Compound & Symmetry & Case & Method & Remark & Result & expt. \\
\hline
ordered CdSe0.5Te0.5 & P-6m2, No. 187 & pressurized to 1.5 GPa & r2SCAN meta-GGA & - & DOS within ~0.2 eV of EF 0.090 states/eV per atom & - \\
Hf1 Se4 Ta1 & C2/m, No. 12 & - & DFT-LDA & - & DOS within ~0.2 eV of EF 0.359 states/eV per atom & - \\
BiScO3 & R3m & - & DFT (PBE) & doubtful: it includes the strain energy of another functional's geometry & formation energy from the elements -2.32 eV/atom & - \\
ordered Ga0.8Al0.2P & I-4, No. 82 & - & PET-OMat-S (machine-learned potential) & - & elastic constant C44 62.34 GPa; Poisson's ratio (Voigt–Reuss–Hill average) 0.234; Vickers hardness predicted by an empirical model 7.459 GPa; polycrystalline longitudinal elastic wave velocity vl 6.229 km/s; polycrystalline shear wave velocity 3.671 km/s; elastic-constant Debye temperature TD 439.9 K & - \\
B6P & R-3m & - & revPBE & doubtful & hole effective mass (harmonic mean over directions) 0.707 mₑ & - \\
orthorhombic lanthanum yttrium oxide & Pnma, No. 62 & input geometry: Pna21, No. 33 & r2SCAN meta-GGA & - & formation energy from the elements -3.83 eV/atom & - \\
La2GeSiO7 & Cm & on the lattice of In2GeSiO7 & r2SCAN meta-GGA & doubtful & hole effective mass (harmonic mean over directions) 2.450 mₑ & - \\
gamma-titanium aluminide & P4/mmm, No. 123 & pressurized to 6 GPa & r2SCAN meta-GGA & - & DOS within ~0.2 eV of EF 0.778 states/eV per atom; avg. Fermi velocity vF 4.167 10⁵ m/s; isotropically averaged Drude plasma energy 5.128 eV; bare in-plane plasma frequency ωp,ab 5.315 eV; ωp ∥ c 4.732 eV; directionally averaged resistivity–mean free path product 8.865 10⁻¹⁶ Ω m² & - \\
GaAlB2N4 & P3m1 & at 2 GPa & PBE+D3(BJ) & - & ΔV/V0 -4.024 % & - \\
Al3V3N8 & P-6 & - & r2SCAN meta-GGA & doubtful & DOS within ~0.4 eV of EF 0.152 states/eV per atom & - \\
WTaSe2Te2 & P3m1 & - & rev-vdW-DF2 & - & formation energy from the elements -0.42 eV/atom & - \\
tantalum diarsenide & I4/mmm, No. 139 & - & PBE+D3(BJ) & - & average volume per atom 16.3 Å^3/atom & - \\
As2 Cu1 Mn3 & P4mm, No. 99 & uniaxially strained by +3.6% along [110], zero transverse strain & DFT (PBEsol) & - & DOS within ~0.2 eV of EF 0.651 states/eV per atom; spin polarization around the Fermi energy -46.90 %; largest atomic spin magnetic moment 3.196 μB; E_strain 10.82 meV/atom; uniaxial stress (+ tensile, − compressive) 7.087 GPa & - \\
Cd1 Ga4 Se8 Zn1 & C2, No. 5 & - & PET-MAD-S 1.6 (machine-learned potential) & - & formation energy from the elements -0.75 eV/atom & - \\
Al2 As1 O8 P1 & P222, No. 16 & (100) in-plane biaxial strain of -0.8% & SevenNet-0+D3(BJ) (machine-learned potential) & - & E_strain 0.610 meV/atom; ⟨σ∥⟩ (tension positive) -0.863 GPa & - \\
Al1 Ga2 In3 Se6 & - & nanosheet, under an in-plane biaxial strain of +1.2% & PET-OMat-S (machine-learned potential) & - & E_strain 2.136 meV/atom; average in-plane stress (tensile positive) 0.817 N/m & - \\
33R-silicon carbide & R3m, No. 160 & - & DFT (PBEsol) & - & formation energy from the elements -0.27 eV/atom & SiC (3C, F-43m): formation enthalpy -0.325 eV/atom (298 K) \\
Bi2 In1 Tl1 & P4/mmm, No. 123 & - & PET-OMAD-S (machine-learned potential) & - & average volume per atom 29.1 Å^3/atom & - \\
Ta1 Te4 W1 & P-6m2, No. 187 & - & DFT (PBE) & doubtful: it includes the strain energy of another functional's geometry & formation energy from the elements -0.19 eV/atom & - \\
ordered Hf0.25Ti0.75Si & P21/m, No. 11 & (001) in-plane biaxial strain of +1.5% & DFT (PBE) & - & length of lattice vector a 6.748 Å; b-axis lattice constant 3.739 Å; unit cell dimension c 10.09 Å; ρ 5.666 g/cm³; average nearest-neighbour interatomic distance 2.524 Å; shortest Si nearest-neighbour distance 2.401 Å & - \\
Mn3 Pt1 & Pm-3m, No. 221 & constrained to the PtNi3 lattice & DFT (PBEsol) & doubtful & DOS within ~0.2 eV of EF 1.226 states/eV per atom & - \\
orthorhombic barium chloride & - & (100) in-plane biaxial strain of -0.75% & DFT (PBEsol) & - & static k value 10.1 & unstrained BaCl2 (Pnma): static permittivity 11.4 (298 K, at 60 MHz) \\
Hg6 S1 Se5 & P3m1, No. 156 & - & DFT (PBEsol) & - & average volume per atom 28.4 Å^3/atom & - \\
CdMgO2 & R-3m & - & DFT (PBEsol) & - & formation energy from the elements -1.87 eV/atom & - \\
CuAl & Pm-3m & - & DFT (PBEsol) & without LO-TO splitting & maximum zone-center phonon frequency (no LO-TO splitting) 254 cm⁻¹ & - \\
As1 Hg1 Mg2 P1 & P3m1, No. 156 & - & mBJ & - & hole effective mass (harmonic mean over directions) 0.269 mₑ & - \\
Al1 O6 Pb2 Ta1 & Fm-3m, No. 225 & constrained to the ScPb2TaO6 lattice & r2SCAN meta-GGA & - & electron effective mass 0.30 mₑ & - \\
Al1 Cu2 Ga1 O4 & P-3m1, No. 164 & uniaxially strained by +1% along [11-20], zero transverse strain & revTPSS & - & electron effective mass 0.53 mₑ & - \\
B1 C2 N1 & P2221, No. 17 & (010) in-plane biaxial strain of -0.8% & DFT (PBEsol) & - & E_strain 2.457 meV/atom; ⟨σ∥⟩ (tension positive) -8.089 GPa & - \\
Cd1 Mn1 Te2 & R3m, No. 160 & uniaxially strained by -0.75% along [11-20] & SevenNet-0+D3(BJ) (machine-learned potential) & not the ground state & average volume per atom 32.4 Å^3/atom & - \\
ordered W0.5Mo0.5Se2 & P-6m2, No. 187 & - & PBE+D3(BJ) & - & softest optical mode frequency at q = 0 (negative if unstable) 28.47 cm⁻¹ & - \\
MgAgZnSn & F-43m & - & DFT (PBEsol) & - & average volume per atom 19.2 Å^3/atom & - \\